Simulation summary

Formula	Space group	Method	Remark	Energy of mixing from MnPt5 and MnPd5 in the C2/m structure [meV/atom]
MnPdPt4	C2/m, #12	PBEsol+SOC	not the ground state; doubtful: it includes the strain energy of another functional's geometry	-2.451